Computed values

Formula & Symmetry & Case & Theory & Remark & Voronoi spin population of the atom [electrons] \\
\hline
diamond cubic Si & Fd-3m & Mn on Si's site, charge 0, spin 3/2, about C3v symmetry, nucleus: Si with 4 Si at 2.33 to 2.36 Å, 3.85 Å from the atom with the most spin, mean of 3 alike & r2SCAN on HSE06 geometries & may be spin-contaminated & 0.002 \\